{"formula": "Y3InO6", "sg": "R-3", "case": "(14-50) surface, ending in O over YO, from the bulk band edges", "xc": "DFT-r2SCAN", "E_vac − E_CBM [eV]": 1.00}